First-principles data

With r2SCAN+rVV10, we obtain for amorphous Al43Hf29Zr28 oxynitride with 8% N (remark: a learned potential made the glass) a mass density (ρ) of 6.011 g/cm3, a Young's modulus of 147 GPa, a mean coordination of the cations of 5.53, a mean bond length of 2.015 Å and a ΔE_f of -3.31 eV per atom.
With r2SCAN+rVV10, we obtain for amorphous Si₀.₆₂Ba₀.₂₈La₀.₁O₁.₆₇ (remark: a learned potential made the glass) a mass density (ρ) of 3.939 g/cm3, a Young's modulus of 62.2 GPa, a mean coordination of the cations of 5.33, a mean bond length of 2.222 Å and a ΔE_f of -3.20 eV per atom.
With r2SCAN+rVV10, we obtain for amorphous SiCaAlOxNy (Si:Ca:Al = 65:26:9, O:N = 56:44) (remark: a learned potential made the glass) a mass density (ρ) of 2.872 g/cm3, a Young's modulus of 121 GPa, a mean coordination of the cations of 4.61, a mean bond length of 1.979 Å and a ΔE_f of -2.24 eV per atom.
With r2SCAN, we obtain for amorphous Co55B22Zr18Sc5 (remark: a learned potential made the glass) a mass density (ρ) of 7.353 g/cm3, a mean coordination of 11.7, a mean bond length of 2.558 Å and a ΔE_f of -0.181 eV per atom.
Calculations on amorphous Nb79Ti21 oxide with r2SCAN+rVV10 (remark: a learned potential made the glass) yield a mass density (ρ) of 4.304 g/cm3, a Young's modulus of 74.7 GPa, a mean coordination of the cations of 5.63, a mean bond length of 1.956 Å and a ΔE_f of -2.92 eV per atom.
Calculations on amorphous Ge31Sb11Se42.9Te15.1 with a learned potential yield a mass density (ρ) of 4.843 g/cm3, a number density (ρ_N) of 32.75 atoms/nm³ and a mean coordination number ⟨r⟩ of 2.827.
Calculations on amorphous HfYOxNy (Hf:Y = 78:22, O:N = 53:47) with r2SCAN+rVV10 (remark: a learned potential made the glass) yield a mass density (ρ) of 8.780 g/cm3, a Young's modulus of 144 GPa, a mean coordination of the cations of 5.78, a mean bond length of 2.177 Å and a ΔE_f of -2.76 eV per atom.
Calculations on amorphous Y39Ta36Ti25 oxide with r2SCAN+rVV10 (remark: a learned potential made the glass) yield a mass density (ρ) of 6.211 g/cm3, a Young's modulus of 104 GPa, a mean coordination of the cations of 6.21, a mean bond length of 2.124 Å and a ΔE_f of -3.43 eV per atom.
With r2SCAN+rVV10, we obtain for amorphous In₀.₈₆Zn₀.₁₄O₁.₄₃ (remark: a learned potential made the glass) a mass density (ρ) of 6.792 g/cm3, a Young's modulus of 102 GPa, a mean coordination of the cations of 5.41, a mean bond length of 2.141 Å and a ΔE_f of -1.74 eV per atom.
With r2SCAN+rVV10, we obtain for amorphous Sn₀.₇₈In₀.₁₄Zn₀.₀₈O₁.₈₅ (remark: a learned potential made the glass) a mass density (ρ) of 6.552 g/cm3, a Young's modulus of 129 GPa, a mean coordination of the cations of 5.77, a mean bond length of 2.081 Å and a ΔE_f of -1.75 eV per atom.
With r2SCAN+rVV10, we obtain for amorphous Hf78Y15Zr7 oxide (remark: a learned potential made the glass) a mass density (ρ) of 8.336 g/cm3, a Young's modulus of 134 GPa, a mean coordination of the cations of 6.29, a mean bond length of 2.127 Å and a ΔE_f of -3.74 eV per atom.
With r2SCAN+rVV10, we obtain for amorphous Ge15As7Se64Te14 (remark: a learned potential made the glass) a mass density (ρ) of 4.449 g/cm3, a Young's modulus of 15.0 GPa, a mean coordination of 2.38, a mean bond length of 2.436 Å and a ΔE_f of -0.0717 eV per atom.